compound; space group; system; functional; result
trigonal Li₂Sc₂Hf₂N₅; P-3m1; -; DFT (r2SCAN); average volume per atom 13 Å^3/atom
rhombohedral Al₃CrO₆; R3; -; DFT (r2SCAN); net magnetic moment μ 0.0 μ_B/atom
monoclinic Sc₃V₁₅C₁₃; P2/m; -; DFT (r2SCAN); computed energy band gap 0.0 eV
LiFeO2; Pnma; ion: Li, by: vacancy, directions: 1; a search for hops corrected in HSE06 (with a learned potential, which alone relaxed some or all structures); HSE06 migration energy for vacancy-mediated Li diffusion along the most favorable pathway 0.54 eV